VASP (PBEsol with hybrid band edges) predicts that cubic-phase GaN containing 10^16 Mg atoms/cm³ after growth in 10^0 bar of hydrogen at 800 °C (anion share 1) (remark: hydrogen from H2 or its compound with the anion, whichever gives it the lower chemical potential) has an acceptor level of 0.127 eV.